Computed values

Within DFT (r2SCAN), NbCuTe2 [P21/m, #11] is found to have a D_calc of 7.53 g/cm3, an energy above the convex hull of competing phases of 24 meV atom⁻¹, an energy of cohesion of 4.12 eV per atom and a density of states at the Fermi energy of 0.34 per eV per atom. Os4Ca3Ge4 [I-43m, #217] was studied in DFT (r2SCAN), where its D_calc equals 8.88 g/cm3, its energy of cohesion equals 5.27 eV per atom and its density of states at the Fermi energy equals 0.534 per eV per atom. Within DFT (r2SCAN), Hf2NdF11 [Ibam, #72] is found to have a D_calc of 5.57 g/cm3 and an energy above the convex hull of competing phases of 7 meV atom⁻¹. Within DFT (r2SCAN), Hf4ZnN3 [P63/mmc, #194] is found to have a D_calc of 12.61 g/cm3, an energy above the convex hull of competing phases of 62 meV atom⁻¹, an energy of cohesion of 6.63 eV per atom and a density of states at the Fermi energy of 0.32 per eV per atom. Within DFT (r2SCAN), monoclinic Cr3Te4 is found to have a D_calc of 6.31 g/cm3, an energy above the convex hull of competing phases of -14 meV atom⁻¹, an energy of cohesion of 3.25 eV per atom and a density of states at the Fermi energy of 0.32 per eV per atom. Within r2SCAN+U, Cr4Sn3Ge(PO4)8 [Cm] is found to have a D_calc of 4.01 g/cm3 and an energy above the convex hull of competing phases of 104 meV atom⁻¹. Within DFT (r2SCAN), BiScSe3 [P21/m] is found to have a D_calc of 5.81 g/cm3, an energy above the convex hull of competing phases of 29 meV atom⁻¹ and an energy of cohesion of 3.95 eV per atom. Zr3GaTe3 [P21/m, #11] was studied in DFT (PBEsol), where its D_calc equals 6.89 g/cm3, its energy above the convex hull of competing phases equals 114 meV atom⁻¹ and its density of states at the Fermi energy equals 0.40 per eV per atom. TbNaSe2 [R-3m, #166] was studied in rev-vdW-DF2, where its D_calc equals 5.53 g/cm3 and its energy above the convex hull of competing phases equals -116 meV atom⁻¹. HgCs2F4 [I4/mmm, #139] was studied in r2SCAN+rVV10, where its D_calc equals 5.91 g/cm3, its energy above the convex hull of competing phases equals -5 meV atom⁻¹ and its energy of cohesion equals 3.29 eV per atom. ThHo2 [R-3m, #166] was studied in r2SCAN+rVV10, where its D_calc equals 10.16 g/cm3, its energy above the convex hull of competing phases equals -6 meV atom⁻¹ and its density of states at the Fermi energy equals 1.03 per eV per atom. Within DFT (r2SCAN), ordered Hf0.25Zr0.75 [P63/mmc, #194] is found to have a D_calc of 8.10 g/cm3, an energy above the convex hull of competing phases of 34 meV atom⁻¹, an energy of cohesion of 5.85 eV per atom and a density of states at the Fermi energy of 0.70 per eV per atom. Within r2SCAN+rVV10, Sr2Sb2S5 [Pca21, #29] is found to have a D_calc of 3.99 g/cm3, an energy above the convex hull of competing phases of 94 meV atom⁻¹ and an energy of cohesion of 3.98 eV per atom. Within DFT (r2SCAN), Cu6Pd [R-3m, #166] is found to have a D_calc of 9.63 g/cm3, an energy above the convex hull of competing phases of 44 meV atom⁻¹, an energy of cohesion of 3.93 eV per atom and a density of states at the Fermi energy of 0.29 per eV per atom. BaSb2B2O7 [R32, #155] was studied in r2SCAN+rVV10, where its D_calc equals 5.23 g/cm3, its energy above the convex hull of competing phases equals 15 meV atom⁻¹ and its energy of cohesion equals 5.64 eV per atom. Within DFT (r2SCAN), Al8Fe4Np [I4/mmm, #139] is found to have a D_calc of 5.88 g/cm3, an energy above the convex hull of competing phases of -37 meV atom⁻¹, an energy of cohesion of 4.31 eV per atom and a density of states at the Fermi energy of 0.45 per eV per atom. Within DFT (r2SCAN), SnAsTe3 [R3m, #160] is found to have a D_calc of 6.18 g/cm3, an energy above the convex hull of competing phases of 34 meV atom⁻¹, an energy of cohesion of 2.66 eV per atom and a density of states at the Fermi energy of 0.48 per eV per atom. Within r2SCAN+rVV10, Ca3ZnO [Pm-3m] is found to have a D_calc of 3.06 g/cm3, an energy above the convex hull of competing phases of 53 meV atom⁻¹, an energy of cohesion of 3.59 eV per atom and a density of states at the Fermi energy of 0.52 per eV per atom. Ac3N2 [R-3m] was studied in r2SCAN+D4, where its D_calc equals 9.28 g/cm3, its energy above the convex hull of competing phases equals 31 meV atom⁻¹ and its density of states at the Fermi energy equals 0.62 per eV per atom. Sc2SbS [Pnma, #62] was studied in DFT (r2SCAN), where its D_calc equals 4.58 g/cm3, its energy above the convex hull of competing phases equals -10 meV atom⁻¹, its energy of cohesion equals 5.01 eV per atom and its density of states at the Fermi energy equals 0.36 per eV per atom. Within DFT (r2SCAN), PdNbSi [Pnma, #62] is found to have a D_calc of 8.36 g/cm3, an energy above the convex hull of competing phases of -19 meV atom⁻¹, an energy of cohesion of 5.78 eV per atom and a density of states at the Fermi energy of 0.55 per eV per atom. MgAg2SiS4 [I-42m, #121] was studied in DFT (r2SCAN), where its D_calc equals 3.80 g/cm3, its energy above the convex hull of competing phases equals 29 meV atom⁻¹ and its energy of cohesion equals 3.74 eV per atom. Within r2SCAN+rVV10, Nb4Rh2PdTe12 [C2/m, #12] is found to have a D_calc of 7.26 g/cm3, an energy above the convex hull of competing phases of -14 meV atom⁻¹, an energy of cohesion of 4.39 eV per atom and a density of states at the Fermi energy of 0.09 per eV per atom. Within r2SCAN+U+rVV10, beta-V2Mn2O7 is found to have a D_calc of 3.90 g/cm3 and an energy above the convex hull of competing phases of -5 meV atom⁻¹. Experimentally, it has a density of 3.79 g/cm³ (thortveitite type, pycnometry).